Formula & Symmetry & Functional & r2SCAN Eg w/o SOC [eV] \\
\hline
AgHgGaBr4 & I-4 & r2SCAN & 1.94 \\
Na4BeCl6 & Cc & r2SCAN & 5.87 \\